Formula	Case	Method	Remark	Result
gas-phase formation of MoH3(O)Cl and AlH2Cl from MoH2(O)Cl2 and AlH3 via ligand exchange	-	PW6B95-D3(BJ)//ωB97X-D3(BJ)	not checked against measurements	enthalpy of reaction at 298 K -72.0 kJ mol⁻¹
gas-phase formation of Mo(CH3)Cl4 and In(CH3)2Cl from MoCl5 and In(CH3)3 via ligand exchange	-	PBE0-D3(BJ)//ωB97X-D3(BJ)	not checked against measurements	enthalpy of reaction at 298 K -81.9 kJ mol⁻¹
gas-phase OA reaction Rh(hfac)(CO)2 + HCl ⟶ RhH(hfac)Cl(CO)2	hfac: hexafluoroacetylacetonate	PW6B95-D3(BJ)//ωB97X-D3(BJ)	the same calculation in ωB97M-V missed its lab check on transition metals' reaction enthalpies	enthalpy of reaction at 298 K 31.3 kJ mol⁻¹
gas-phase oxidative addition Rh(C2H4)(acac) + N2H4 → Rh(C2H4)(acac)(NH2)2	acac: acetylacetonate	ωB97M-V//ωB97X-D3(BJ)	this method missed its lab check on transition metals' reaction enthalpies	enthalpy of reaction at 298 K -97.2 kJ mol⁻¹; Gibbs free energy of the products relative to the reactants at 100 °C and 1 bar -33.8 kJ mol⁻¹; Gibbs free energy of the products relative to the reactants at 200 °C and 1 bar -17.0 kJ mol⁻¹; Gibbs free energy of the products relative to the reactants at 300 °C and 1 bar -0.4 kJ mol⁻¹; Gibbs free energy of the products relative to the reactants at 400 °C and 1 bar 15.8 kJ mol⁻¹